Computed values

## bare Si0.5Ge0.5(100), with buckled dimers (p(2×2)), Sn atom (in C6H18N3Sn; bonded to 3 N, and to Ge of the surface) of reacted Sn(NMe2)4 (split into C6H18N3Sn (on Ge and Si) and C2H6N (on Si)), coverage 0.82 per nm²
HSE06 ΔSCF on r2SCAN+rVV10 geometries results
remark: its lab check passed, but had no case like this; one random arrangement of the alloy; its calibration, in a metal, may not carry over; other products may be lower
Sn 3d5/2 binding energy (referenced to the vacuum level of the adsorbate-free surface, calibrated to one measured line): 491.40 eV

## rutile SnO2 (110) surface after fluorination (4.7 × 10¹⁴ terminal and 4.7 × 10¹⁴ bridging F atoms/cm²), surface Sn atom (bonded to 5 O, and to O of the adsorbate; 1.9 Å below the adsorbate-free surface's top heavy atom) beside reacted MoO2Cl2 (turned into Cl2FMoO2 (with F from the slab, on F and Sn)), surface coverage 0.78 nm⁻²
r2SCAN ΔSCF on r2SCAN+rVV10 geometries results
remark: its lab check passed, but had no case like this; its calibration, in a metal, may not carry over; other products may be lower
Sn 3d5/2 binding energy (referenced to the vacuum level of the adsorbate-free surface, calibrated to one measured line): 494.44 eV

## aminated (001) surface of monoclinic HfO2 with 3.8 bridging NH2 and 3.8 bridging OH groups per nm², Sn atom (in C8H25N4Sn; bonded to 4 N, and to N of the surface) of reacted Sn(NMe2)4 (turned into C8H25N4Sn (with H from the slab, on Hf and N)), surface coverage 0.95 nm⁻²
PBEsol ΔSCF on r2SCAN+rVV10 geometries results
remark: its lab check passed, but had no case like this; the surface is metastable, as it has a lower form; its calibration, in a metal, may not carry over; other products may be lower
Sn 3d5/2 binding energy (referenced to the vacuum level of the adsorbate-free surface, calibrated to one measured line): 490.40 eV